Computed values

[HSE06] rhombohedral Bi3 Sb1 Te6 [R-3m], Au_i center, ordered phase of the alloy: nearest-neighbor Au-Bi distance (charge state -1) = 2.70 Å